DFT results

Cd2SbAsBr2 [Pm] by MS1 (remark: doubtful: it includes the strain energy of another functional's geometry) -> ΔH_mix relative to CdSbBr (P21/m) and CdAsBr (P21/m) -0.414 meV atom⁻¹
Cd4SbAs3Br4 [Cm] by HSE06+D3(BJ) (remark: doubtful: it includes the strain energy of another functional's geometry) -> ΔH_mix relative to CdSbBr (P21/m) and CdAsBr (P21/m) 3.812 meV atom⁻¹